Relaxed structures from a DFT study of Si on Ga's site next to a vacancy of P in GaP (F-43m)

They can include metastable forms, forms that only their symmetry keeps from distorting, and reference structures, such as a clean host or a free molecule. Many lattices were held, and may come from another functional. Learned potentials proposed many of the starting structures, and made any amorphous part.

A supercell with the defect (107 Ga, 107 P and 1 Si atoms, charge -1, net moment 1 μB), relaxed in HSE06:
215
Lattice="0 0 16.3558 0 16.3559 0 -16.3559 0 0" pbc="T T T"
Ga -13.656 2.708 0.003
Ga -8.158 2.706 0.008
Ga -2.723 2.704 0.028
Ga -10.893 5.438 0.002
Ga -5.451 5.451 0.006
Ga 0.001 5.452 0
Ga -8.163 8.193 0.007
Ga -2.716 8.183 0.008
Ga -5.4 10.946 0.027
Ga -8.16 13.64 0.012
Ga -10.911 16.348 0.003
Ga -5.356 16.334 0.043
Ga -0.138 16.246 0.091
Ga -2.248 13.668 0.399
P -15.044 1.339 1.34
P -14.999 12.246 1.327
P -9.542 1.356 1.364
P -12.275 4.08 1.358
P -6.818 4.092 1.37
P -1.368 4.099 1.366
P -14.991 6.814 1.362
P -9.537 6.82 1.362
P -4.091 6.819 1.365
P -12.264 9.54 1.355
P -1.358 9.55 1.361
P -6.794 9.563 1.367
P -9.536 12.275 1.363
P -4.015 12.308 1.383
P -12.287 14.989 1.353
P -6.792 15 1.373
P -4.052 1.358 1.473
Ga -0.359 13.613 2.312
Si -2.593 16.279 2.57
Ga -8.172 -0.001 2.727
Ga -10.925 2.707 2.723
Ga -0.032 2.698 2.718
Ga -13.641 5.439 2.724
Ga -8.191 5.446 2.73
Ga -2.731 5.458 2.731
Ga -10.904 8.183 2.723
Ga -5.463 8.171 2.731
Ga -0.005 8.182 2.719
Ga -13.645 10.91 2.704
Ga -8.161 10.926 2.728
Ga -10.916 13.637 2.714
Ga -5.393 13.662 2.73
Ga -13.699 16.331 2.704
Ga -5.46 2.743 2.753
Ga -2.753 10.882 2.755
P -15.198 14.933 3.878
P -1.477 1.345 4.038
P -1.382 12.279 4.047
P -4.033 15.116 4.032
P -12.304 1.335 4.068
P -6.83 1.374 4.1
P -15.016 4.071 4.082
P -9.562 4.079 4.088
P -4.105 4.116 4.105
P -12.275 6.815 4.083
P -6.835 6.815 4.095
P -1.365 6.818 4.092
P -15 9.548 4.08
P -4.107 9.515 4.107
P -9.543 9.56 4.085
P -12.292 12.278 4.069
P -6.788 12.296 4.086
P -9.546 14.994 4.084
Ga -13.752 13.652 5.329
Ga -5.445 0.018 5.446
Ga -13.646 2.711 5.439
Ga -0.006 5.447 5.449
Ga -10.916 5.45 5.449
Ga -13.639 8.184 5.443
Ga -10.92 10.924 5.442
Ga -0.021 10.927 5.42
Ga -8.173 13.639 5.446
Ga -2.73 13.661 5.396
Ga -10.929 16.349 5.439
Ga -0.048 16.33 5.355
Ga -8.197 2.726 5.46
Ga -2.753 2.734 5.453
Ga -5.468 5.466 5.469
Ga -8.189 8.191 5.454
Ga -2.73 8.171 5.464
Ga -5.453 10.911 5.453
P -15.032 1.333 6.76
P -9.56 1.352 6.814
P -4.1 1.374 6.831
P -12.28 4.079 6.806
P -6.826 4.087 6.825
P -1.371 4.088 6.814
P -14.997 6.815 6.809
P -9.548 6.816 6.813
P -4.095 6.817 6.835
P -12.27 9.546 6.805
P -6.819 9.551 6.82
P -1.367 9.553 6.804
P -15.011 12.279 6.787
P -9.543 12.276 6.807
P -4.086 12.295 6.789
P -12.33 14.975 6.751
P -6.81 15.002 6.811
P -1.373 14.998 6.795
Ga -10.928 13.642 8.146
Ga -13.653 16.349 8.143
Ga -8.18 0 8.178
Ga -10.915 2.722 8.177
Ga -5.461 2.728 8.196
Ga -0.008 2.705 8.157
Ga -13.636 5.446 8.171
Ga -2.73 5.446 8.19
Ga -8.184 5.456 8.184
Ga -10.908 8.183 8.174
Ga -5.453 8.193 8.191
Ga -0.006 8.186 8.168
Ga -13.636 10.92 8.155
Ga -8.179 10.918 8.182
Ga -2.727 10.925 8.163
Ga -5.446 13.638 8.174
Ga -0.01 13.638 8.162
Ga -2.727 16.354 8.174
P -12.279 1.348 9.526
P -1.363 1.356 9.542
P -14.997 4.071 9.524
P -9.544 4.083 9.543
P -12.267 6.81 9.533
P -6.813 6.817 9.549
P -1.363 6.821 9.539
P -14.991 9.547 9.526
P -9.537 9.543 9.539
P -4.084 9.563 9.546
P -12.265 12.271 9.527
P -6.805 12.276 9.546
P -1.362 12.275 9.538
P -14.998 14.993 9.533
P -9.538 14.984 9.539
P -4.084 14.993 9.547
P -6.817 1.354 9.557
P -4.089 4.082 9.56
Ga -13.635 2.713 10.9
Ga -8.178 2.723 10.914
Ga -2.723 2.709 10.922
Ga -0.002 5.44 10.89
Ga -10.904 5.45 10.904
Ga -5.449 5.453 10.917
Ga -13.627 8.181 10.892
Ga -8.172 8.185 10.91
Ga -2.722 8.189 10.909
Ga -16.351 10.907 10.898
Ga -10.894 10.914 10.897
Ga -5.439 10.928 10.925
Ga -13.625 13.632 10.895
Ga -8.144 13.643 10.931
Ga -2.712 13.639 10.918
Ga -0.002 16.349 10.912
Ga -10.9 16.352 10.9
Ga -5.442 16.351 10.926
P -14.985 6.8 12.247
P -9.528 1.349 12.279
P -4.073 1.339 12.297
P -14.995 1.36 12.273
P -12.262 4.076 12.261
P -6.808 4.082 12.279
P -1.36 4.087 12.267
P -9.533 6.812 12.267
P -4.083 6.819 12.277
P -12.253 9.538 12.255
P -6.804 9.549 12.273
P -1.354 9.547 12.272
P -14.979 12.263 12.255
P -9.525 12.272 12.268
P -4.066 12.282 12.297
P -12.264 14.993 12.264
P -6.749 14.977 12.332
P -1.353 14.991 12.288
Ga -10.901 2.714 13.635
Ga -5.441 2.713 13.644
Ga -0.003 2.722 13.643
Ga -13.622 5.446 13.623
Ga -8.171 5.449 13.637
Ga -2.724 5.442 13.64
Ga -16.349 8.159 13.612
Ga -10.889 8.182 13.629
Ga -5.44 8.19 13.642
Ga -13.618 10.897 13.619
Ga -8.15 10.924 13.64
Ga -16.332 13.617 13.642
Ga -10.895 13.633 13.627
Ga -13.641 16.344 13.641
Ga -2.699 10.924 13.659
Ga -8.144 16.35 13.652
Ga -2.712 16.337 13.694
Ga -5.322 13.66 13.758
P -6.764 1.336 15.031
P -12.273 1.359 14.996
P -1.351 1.365 15.017
P -14.99 4.093 14.99
P -9.526 4.072 14.997
P -4.086 4.076 15.013
P -12.246 6.802 14.985
P -6.809 6.82 14.997
P -1.361 6.814 14.991
P -14.963 9.497 14.963
P -9.524 9.551 14.992
P -4.075 9.554 15.004
P -12.258 12.265 14.981
P -6.781 12.284 15.015
P -1.32 12.266 15.018
P -15.01 15.002 15.008
P -9.532 14.993 14.998
P -3.868 14.938 15.205
Ga -16.312 10.865 16.314
Ga -13.644 13.617 16.336
Ga -13.611 8.159 16.35
Ga -10.898 10.909 16.353
